First-principles data

the interface between Cu2As and 6H-SiC(000-1) was studied in r²SCAN with HSE06 band edges (remark: this method failed its lab check), where its electron barrier equals 1.42 eV and its hole barrier equals 1.49 eV.
IrGe on Ge(001) was studied in r²SCAN with HSE06 band edges, where its electron barrier equals 0.70 eV and its hole barrier equals -0.04 eV.